Calculated properties

Dy2 Ga9 Ir3 (Cmcm, #63) | r²SCAN | formation energy: -0.75 eV per atom
Al2WO6 (P-31m), (0001) surface | r²SCAN | ionization energy: 9.24 eV
orthorhombic WP | the RPA on two polymorphs (on r2SCAN's orbitals) | energy above the other structure by the RPA: 26 meV per atom
Cd4 Mg6 O9 Ti8 (P-3m1, #164) | r²SCAN | largest atomic moment: 0.37 μB | magnetisation: 0.00 T | size of the spin polarisation at Fermi level: 0.00 % | lead of parallel spins over the best other order: -5 meV per magnetic atom
Hf3 N6 Ti2 (P63/mmc, #194) | r²SCAN | magnetic moment: 0.00 μB per atom
Ba2 In1 O3 Sc1 Sn1 (P4/nmm, #129) | r²SCAN | bulk modulus: 65 GPa
Mg2 Se8 Ti3 (P213, #198), Cu interstitial | r2SCAN+rVV10 (remark: may include the filling of a band) | binding energy of one added Cu atom: 0.03 eV
SrCu7O12 (Im-3) | r²SCAN | bulk modulus: 193 GPa
Ba1 Pb1 Te2(10-17) slab (R-3m, #166) | r²SCAN | surface energy: 0.28 J/m²
C2 Sn1 Ta2 Zr1 (R3m, #160) | GGA-PBEsol | formation energy: -0.68 eV per atom
Bi9 Pb8 Te9(11-1) slab (C2/m, #12) | r2SCAN+rVV10 | work function: 3.98 eV
H1 N2 Re1(010) slab (Pmn21, #31) | r2SCAN+rVV10 | work function: 3.81 eV
Ta9W12SnBi (I4/mmm) | r²SCAN | elongation of the equilibrium shape: 1 | flatness of the equilibrium shape: 44.10 | share of the equilibrium shape on its main form of face: 96 % | sphericity of the equilibrium shape: 0.19
Co3Cu (R-3m) | r²SCAN (remark: the magnetic order is undecided) | magnetic moment: 0.00 μB per atom
Al23 B48 Lu1 (R-3m, #166) | r²SCAN | density: 3.53 g/cm³ | energy above competing phases: 35 meV/atom | cohesive energy: 5.40 eV/atom | states at Fermi level: 0.11 per eV per atom
Mg2 O6 Sc1 Ta1 (R3, #146) | r²SCAN | formation energy: -3.29 eV per atom